Simulation summary

monoclinic TaMoSe4 (C2/m)
functional: PBE+D3(BJ)
lattice parameter along the a axis: 25.77 angstrom
b-axis lattice constant: 3.350 angstrom
cell length c: 5.818 angstrom
ρ: 8.041 g/cm^3
mean nearest-neighbor separation: 2.551 angstrom
conventional unit cell angle β: 102.9 degrees

monoclinic zinc tungsten oxide (C2/c)
functional: PBE+D3(BJ)
lattice parameter along the a axis: 6.463 angstrom
b-axis lattice constant: 12.86 angstrom
cell length c: 4.793 angstrom
ρ: 6.989 g/cm^3
mean nearest-neighbor separation: 1.854 angstrom
conventional unit cell angle β: 131.7 degrees
experiment: ZnWO4 (P2/c): density 7.87 g/cm³

wurtzite ZnO (P63mc)
functional: PBEsol
lattice parameter along the a axis: 3.238 angstrom
cell length c: 5.225 angstrom
experiment: a = 3.25, c = 5.19 Å (zincite)

Ge3Si (P-6m2), Ga substituting for Si, 1 in 8
functional: r2SCAN
lattice parameter along the a axis: 3.958 angstrom
cell length c: 13.03 angstrom
doped-site bond distance d_avg, averaged over the 4 nearest neighbours: 2.420 angstrom
ΔV_atom/V_atom: 0.429 %

rhombohedral InGa6As2Sb5 (R3m), selenium at the antimony position (site 2 of 5), doped with 5% selenium
functional: r2SCAN
lattice parameter along the a axis: 4.291 angstrom
cell length c: 73.46 angstrom
doped-site bond distance d_avg, averaged over the 4 nearest neighbours: 2.612 angstrom
ΔV_atom/V_atom: -0.139 %

tetragonal Sr2HfSnO6 (I4/m)
functional: PBEsol
lattice parameter along the a axis: 5.699 angstrom
cell length c: 8.228 angstrom

cubic Ti4PdPt3Ge4 (P-43m)
functional: r2SCAN
lattice parameter along the a axis: 5.943 angstrom

HfNbAlC (P-3m1), B substituting for C (next to 6 Nb), 1 in 8
functional: PBE
lattice parameter along the a axis: 3.206 angstrom
cell length c: 14.17 angstrom
doped-site bond distance d_avg, averaged over the 6 nearest neighbours: 2.236 angstrom
ΔV_atom/V_atom: 0.594 %

GeSi3 (R3m)
functional: PBEsol
lattice parameter along the a axis: 3.888 angstrom
cell length c: 19.03 angstrom

rhombohedral HgIn (R-3m), zinc at the indium position, doped with 6.25% zinc
functional: PBE
lattice parameter along the a axis: 3.613 angstrom
cell length c: 14.31 angstrom
doped-site bond distance d_avg, averaged over the 6 nearest neighbours: 3.040 angstrom
ΔV_atom/V_atom: -1.354 %

beta-trisilicon tetranitride
functional: r2SCAN
lattice parameter along the a axis: 7.606 angstrom
cell length c: 2.906 angstrom
experiment: a = 7.595, c = 2.902 Å (β, X-ray diffraction)

tetragonal TaZrCu (I4mm)
functional: PBEsol
lattice parameter along the a axis: 2.881 angstrom
cell length c: 12.23 angstrom
ρ: 10.99 g/cm^3
mean nearest-neighbor separation: 2.766 angstrom
minimum distance between any two atoms: 2.719 angstrom